DFT results

Formula & Case & Method & Remark & Result \\
\hline
zinc blende phase of GaN with 4.17% of the cations and 4.17% of the N atoms removed to form compensating vacancies & Ga$_{46}$N$_{46}$ supercell, zero stress & DFT-r2SCAN & not checked against measurements & energy relative to the wurtzite phase 28.2 meV per formula unit \\
otherwise H-covered Si(001)-2×1 & reaction Si2H6(g) → SiH3* + SiH3* (dissociative adsorption; SiH3 goes to the Si atom and SiH3 to the Ge atom) at the two atoms of one dimer (bare Si and bare Ge), 2.36 nm² cell & r²SCAN+rVV10 & not checked against measurements & pre-reaction adsorption energy, negative when bound -0.52 eV; reaction energy ΔE, separated reactants → product -2.41 eV \\